Simulation summary

Crystal	Symmetry	Case	Theory	Result
pyrochlore cadmium pyroantimonate	-	(001) plane strained biaxially by -3%, remaining dimensions unchanged	HSE06@PBE	calculated direct gap Eg,dir 2.419 eV
InGa2Al3N6	Cm	uniaxially strained by -0.5% along [001]	PBEsol	mh* (harmonic average over directions) 0.712 mₑ; strain energy 0.297 meV/atom; stress along the uniaxial loading direction (positive for tension) -1.541 GPa